## CrTi3TaC5 (No. 160)
PBEsol results
D(E) averaged from about 0.4 eV below to about 0.4 eV above EF: 0.404 states/eV per atom
near-EF spin polarization: 28.88 %
largest atomic spin magnetic moment: 1.203 μB